With r²SCAN, we obtain for a Ga_{P} center in indium phosphide (InP) (net charge +4 e) a Bader charge of In (mean over 3 atoms 2.8 Å from the defect's centre) of 0.76 e, a Bader charge of P (mean over 3 atoms 3.3 Å from the defect's centre) of -0.90 e, a Bader charge of In (one atom 4.1 Å from the defect's centre) of 0.78 e, a Bader charge of In (mean over 3 atoms 4.2 Å from the defect's centre) of 0.84 e and a Bader charge of P (mean over 5 atoms 4.4 Å from the defect's centre) of -0.80 e. With r²SCAN on r²SCAN+rVV10 geometries, we obtain for a surface In atom (bonded to 5 O; 1.5 Å below the adsorbate-free surface's top heavy atom) beside the adsorbed product of the step O-InMe2* + H2O → O-InMe(OH)* + CH4 (earlier: InMe3 binds at O-H and loses Me as CH4) on hydroxylated (111)-oriented slab of bixbyite In2O3 with 3.4 bridged OH groups per nm² (surface concentration Γ = 0.56 nm⁻²) (remark: the product may have lower forms) a Bader charge of In (ground state) of 1.88 e and a Bader charge of In (with the core hole, counting its charge) of 2.28 e.